When As1 Cl1 Ga2 (space group Pmn2₁) (sheared by +3.38% between the [001] and [010] axes) is calculated with LDA, the calculated VBM–CBM gap is 0.00 eV. We ran PBE on NiAg (space group Cmmm) and found that its magnetic moment per atom is 0.15 μB per atom. We ran LAK on Mo1 Re1 S2 Te2 (space group Pmn2₁) (remark: doubtful: it includes the strain energy of another functional's geometry) and found that its ΔH_f is -0.33 eV per atom. We ran PBEsol on MgBeSe2 (space group P63mc) and found that its effective mass of electrons is 0.20 m_e. When Al2 Hg3 S6 (space group R3) is calculated with r²SCAN, the reciprocal of the direction-averaged inverse hole effective mass is 0.703 m_e. When Br1 N1 Ti2 (space group P-6m2) is calculated with PBEsol, the incompressibility is 147 GPa. When ordered In₀.₇₅Al₀.₂₅As (space group P1) (ordered Cm structure with 42% unlike-atom pairs) is calculated with PBE, the cell length a is 4.288 Å, the unit-cell parameter b is 7.434 Å, the c is 7.441 Å, the theoretical density is 4.982 g/cm^3 and the average nearest-neighbor distance is 2.578 Å. When Pt1 W1 (space group P4/mmm) (uniaxially strained by -3% along [110]) is calculated with PBE, the strain averaged over the two transverse directions is 1.236 %. We ran PBEsol on Al2 Ti1 (space group Cmmm) (uniaxially strained by +2% along [010]) and found that its near-Fermi-level density of states (DOS, window half-width ≈ 0.2 eV) is 0.449 states/eV per atom. When Br4 Si1 (space group P2₁/c) is calculated with r2SCAN+D3(BJ), the calculated VBM–CBM gap is 4.66 eV. We ran PBE on Cu1 Mg1 O6 Zn4 (space group P3m1) (same cell size and shape as MgCdZn₄O₆) and found that its calculated VBM–CBM gap is 0.00 eV. When Ba1 Sb2 Ti1 (space group I4/mmm) is calculated with SevenNet-l3i5 (machine-learned potential), the G_H is 16.29 GPa, the E_VRH is 43.00 GPa, the second-order elastic constant C11 is 61.54 GPa, the second-order elastic constant C12 is 30.17 GPa, the second-order elastic constant C13 is 29.29 GPa and the second-order elastic constant C33 is 57.70 GPa. We ran PBE on ErMnAs3 (space group Pbcm) and found that its ΔH_f is -0.67 eV per atom. We ran GFN1-xTB (tight binding) on As1 Ga3 P2 (space group Imm2) and found that its Debye characteristic temperature from elastic data is 341.9 K. When Cr1 F6 Li2 Na1 (space group Fm-3m) is calculated with LDA, the magnetic moment per atom is 0.30 μB per atom. When TiSiAs2O (space group Cm) is calculated with PBE, the average volume per atom is 17.9 A^3/atom.